DFT results

With DFT (r2SCAN), we obtain for a substitutional scandium impurity at the titanium site (Sc_Ti) (site 4 of 5) in Nb3Ti5C8 (R3m, No. 160) (20% Sc) a lattice constant a of 3.133 Å, a lattice constant c of 61.35 Å, a mean distance from the doped site to its 6 nearest neighbours of 2.306 Å and a change in volume per atom of 2.723 %. Calculations on Zn5SSe3Te (Cm) with DFT (r2SCAN) yield a lattice constant a of 6.987 Å, a lattice constant b of 4.034 Å and a lattice constant c of 16.62 Å. Calculations on a substitutional hafnium impurity at the tungsten site (Hf_W) (site 2 of 2) in W4Mo3C7 (P-6m2, No. 187) (25% Hf) with DFT (r2SCAN) yield a lattice constant a of 2.943 Å, a lattice constant c of 19.93 Å, a mean distance from the doped site to its 6 nearest neighbours of 2.323 Å and a change in volume per atom of 2.828 %. Calculations on Sn substituting for Ga (site 3 of 3) in LaGa3 (C2/m) (1 in 24) with DFT (r2SCAN) yield a lattice constant a of 11.57 Å, a lattice constant b of 4.306 Å, a lattice constant c of 7.327 Å, a mean distance from the doped site to its 5 nearest neighbours of 2.782 Å and a change in volume per atom of 1.589 %. Calculations on a substitutional silicon impurity at the boron site (Si_B) (5-fold site) in CsB3H8 (Cmcm, No. 63) (1 in 18) with hybrid DFT (HSE06) yield a lattice constant a of 7.661 Å, a lattice constant b of 8.672 Å, a lattice constant c of 9.334 Å, a mean distance from the doped site to its 2 nearest neighbours of 1.499 Å and a change in volume per atom of 5.756 %. With DFT (r2SCAN), we obtain for a substitutional silver impurity at the palladium site (Ag_Pd) (next to 7 In, 6 Pd and 1 Zn) in Pd6ZnIn5 (C2/m, No. 12) (1 in 12) a lattice constant a of 7.968 Å, a lattice constant b of 13.73 Å, a lattice constant c of 4.567 Å, a mean distance from the doped site to its 14 nearest neighbours of 3.020 Å and a change in volume per atom of 1.024 %. With DFT (r2SCAN), we obtain for CoCr2Te4 (C2/m, No. 12) a lattice constant a of 13.54 Å, a lattice constant b of 4.031 Å, a lattice constant c of 6.896 Å, a density of 6.888 g/cm³, a mean distance to the nearest neighbour of 2.713 Å and a β of the conventional cell of 120.4 °. Calculations on L11 PdAg with DFT (r2SCAN) yield a lattice constant a of 2.824 Å and a lattice constant c of 13.85 Å. With DFT (r2SCAN), we obtain for a substitutional platinum impurity at the silver site (Pt_Ag) in AgCuAsO4 (I-4, No. 82) (1 in 4) a lattice constant a of 5.655 Å, a lattice constant c of 5.787 Å, a mean distance from the doped site to its 4 nearest neighbours of 2.101 Å and a change in volume per atom of -2.237 %. Calculations on a substitutional lithium impurity at the sodium site (Li_Na) in NaMgLaWO6 (C2/m, No. 12) (1 in 4) with DFT (r2SCAN) yield a lattice constant a of 7.765 Å, a lattice constant b of 7.836 Å, a lattice constant c of 7.876 Å, a mean distance from the doped site to its 4 nearest neighbours of 2.348 Å and a change in volume per atom of -0.280 %. With DFT (PBEsol), we obtain for a (110)-oriented slab of SrCd2 (about 11 Å thick) a lattice constant a of 8.352 Å, a lattice constant b of 9.409 Å, a mean distance to the nearest neighbour of 3.037 Å and a height between the outermost atoms of 9.641 Å. Calculations on Ti3CuAl8 (Imm2, No. 44) with DFT (r2SCAN) yield a lattice constant a of 3.871 Å, a lattice constant b of 3.949 Å and a lattice constant c of 24.00 Å.